Calculated properties

Calculations on an O$_{\mathrm{N}}$ center (next to 3 Si) in ordered Ge$_{1.5}$Si$_{1.5}$N$_{4}$ (space group P-6) (1 in 16) with GGA-PBE (remark: doubtful) yield a net spin magnetic moment per cell of 0.496 Bohr magnetons and a maximum local spin moment of 0.017 Bohr magnetons.
Calculations on Pd substituting for Cu in CuAgGa2Se4 (space group I-4) (1 in 4) with optB86b-vdW yield a net spin magnetic moment per cell of 0.997 Bohr magnetons and a maximum local spin moment of 0.415 Bohr magnetons.
Calculations on C substituting for N (site 4 of 4) in alpha-Si3N4 (space group P31c) (1 in 16) with GGA-PBE yield a net spin magnetic moment per cell of 1 Bohr magnetons and a maximum local spin moment of 0.388 Bohr magnetons.
Calculations on a V$_{\mathrm{O}}$ (q = 0) center (next to 1 Al and 1 Ta) in TaAlBa$_{2}$O$_{6}$ (space group P4/mmm) (40-atom cell) with GGA-PBE (remark: doubtful: the moment doesn't fit the electron count, so bands are partly filled on this k-mesh) yield a net spin magnetic moment per cell of 1.111 Bohr magnetons and a maximum local spin moment of 0.061 Bohr magnetons.
With PBEsol+D3, we obtain for an As$_{\mathrm{Se}}$ center (site 2 of 3) in BiSb$_{3}$Se$_{3}$Te$_{3}$ (space group Cm) (1 in 9) (remark: doubtful) a net spin magnetic moment per cell of 0.000 Bohr magnetons and a maximum local spin moment of 0.000 Bohr magnetons.
With GGA-PBEsol, we obtain for a V$_{\mathrm{F}}$ (q = 0) center in elpasolite AlNaK$_{2}$F$_{6}$ (40-atom cell) a net spin magnetic moment per cell of 1 Bohr magnetons and a maximum local spin moment of 0.079 Bohr magnetons.
With GGA-PBEsol, we obtain for an O$_{\mathrm{i}}$ (q = 0) center in SnTiPb$_{2}$O$_{6}$ (space group I4mm) (30-atom cell) a net spin magnetic moment per cell of 2 Bohr magnetons.
With vdW-DF-cx, we obtain for a neutral aluminum vacancy in ScBi2AlO6 (space group R3) (40-atom cell) (remark: doubtful: the moment doesn't fit the electron count, so bands are partly filled on this k-mesh) a net spin magnetic moment per cell of 0.802 Bohr magnetons and a maximum local spin moment of 0.040 Bohr magnetons.
With PBE+D3, we obtain for O substituting for N in Ge2SiN4 (space group I-42d) (1 in 16) a net spin magnetic moment per cell of 0.926 Bohr magnetons and a maximum local spin moment of 0.623 Bohr magnetons.
With GGA-PBE, we obtain for a Sb$_{\mathrm{Te}}$ center (site 2 of 2) in ordered Mg$_{0.5}$Hg$_{0.5}$Se$_{0.25}$Te$_{0.75}$ (space group Pmm2) (8.33% Sb) (remark: doubtful) a net spin magnetic moment per cell of 0.483 Bohr magnetons and a maximum local spin moment of 0.063 Bohr magnetons.
Calculations on a Cu$_{\mathrm{Mn}}$ center in AlRuMnTa (space group F-43m) (25% Cu) with DFT-LDA yield a net spin magnetic moment per cell of 0.000 Bohr magnetons and a maximum local spin moment of 0.000 Bohr magnetons.
Calculations on a Pb$_{\mathrm{Sb}}$ center in a sheet of BiSbTe$_{3}$ (under +3% of biaxial strain in its plane, 25% Pb) with HSE (remark: doubtful) yield a net spin magnetic moment per cell of 0.499 Bohr magnetons and a maximum local spin moment of 0.049 Bohr magnetons.
With r²SCAN, we obtain for a Br$_{\mathrm{S}}$ center (site 1 of 3) in Rb$_{2}$GeS$_{3}$ (space group C2/m) (16.7% Br) a net spin magnetic moment per cell of 1 Bohr magnetons and a maximum local spin moment of 0.178 Bohr magnetons.
Calculations on a neutral Sn vacancy in MoSn2 (space group P6222) (27-atom cell) with GGA-PBEsol (remark: doubtful) yield a net spin magnetic moment per cell of 0.326 Bohr magnetons and a maximum local spin moment of 0.079 Bohr magnetons.
Calculations on a V$_{\mathrm{Al}}$ (q = 0) center in ordered ScIn$_{0.5}$Al$_{0.5}$O$_{3}$ (space group R3) (40-atom cell) with r2SCAN+D3(BJ)-ATM yield a net spin magnetic moment per cell of 3 Bohr magnetons and a maximum local spin moment of 0.540 Bohr magnetons.
Calculations on Pb substituting for Al (site 1 of 3) in InGa2Al3N6 (space group P3m1) (1 in 9) with GGA-PBEsol yield a net spin magnetic moment per cell of 0.920 Bohr magnetons and a maximum local spin moment of 0.152 Bohr magnetons.
Calculations on C substituting for N (site 6 of 6) in InGaN2 (space group Cm) (1 in 18) with r²SCAN yield a net spin magnetic moment per cell of 1 Bohr magnetons and a maximum local spin moment of 0.366 Bohr magnetons.
With GGA-PBEsol, we obtain for a neutral Al vacancy in GaAlAs2 (space group P3m1) (under -0.8% of biaxial strain in the (0001) plane, 36-atom cell) (remark: doubtful) a net spin magnetic moment per cell of 0.182 Bohr magnetons and a maximum local spin moment of 0.021 Bohr magnetons.
Calculations on vanadium replacing Ti (10-fold site) in ordered TiPtGe$_{0.5}$Si$_{0.5}$ (space group R3m) (under -0.8% of biaxial strain in the (0001) plane ({111} on the underlying cubic axes), 1 in 8) with AM05 yield a net spin magnetic moment per cell of 0.948 Bohr magnetons and a maximum local spin moment of 1.067 Bohr magnetons.
With r²SCAN, we obtain for Al substituting for Si in GeSiO4 (space group I-4) (under +2.25% of biaxial strain in the (001) plane, 1 in 4) a net spin magnetic moment per cell of 1 Bohr magnetons and a maximum local spin moment of 0.190 Bohr magnetons.
Calculations on a Pb$_{\mathrm{In}}$ center in Al$_{2}$InP$_{2}$As (space group P3m1) (1 in 4) with DFT-LDA (remark: doubtful: the moment doesn't fit the electron count, so bands are partly filled on this k-mesh) yield a net spin magnetic moment per cell of 0.555 Bohr magnetons and a maximum local spin moment of 0.062 Bohr magnetons.
With GGA-PBEsol, we obtain for a V$_{\mathrm{Al}}$ (q = 0) center (site 2 of 4) in Al$_{4}$GaInN$_{6}$ (space group P3m1) (36-atom cell) (remark: doubtful: the moment doesn't fit the electron count, so bands are partly filled on this k-mesh) a net spin magnetic moment per cell of 2.363 Bohr magnetons and a maximum local spin moment of 0.483 Bohr magnetons.
With GGA-PBE, we obtain for a V$_{\mathrm{In}}$ (q = 0) center in ordered In$_{0.25}$Al$_{0.75}$P (space group P3m1) (32-atom cell) (remark: doubtful: the moment doesn't fit the electron count, so bands are partly filled on this k-mesh) a net spin magnetic moment per cell of 1.113 Bohr magnetons and a maximum local spin moment of 0.288 Bohr magnetons.
With GGA-PBEsol, we obtain for a N$_{\mathrm{i}}$ (q = 0) center in Ge$_{3}$N$_{4}$ (space group I-43d) (28-atom cell) a net spin magnetic moment per cell of 1 Bohr magnetons and a maximum local spin moment of 0.202 Bohr magnetons.